DFT results

crystal, functional, remark, migration barrier of the Ti_Al–V_Al complex in the [11̄0] direction [eV], migration barrier of the Ti_Al–V_Al complex in the [114̄] direction [eV], "Ti interstitial/interstitialcy migration energy, [11̄0] direction [eV]", "Ti interstitial/interstitialcy migration energy, [114̄] direction [eV]"
diffusion of Ti along the Σ9 (221)[11̄0] symmetric tilt grain boundary of fcc Al, r2SCAN, this method missed its lab check, 1.29, 1.29, 0.80, 1.14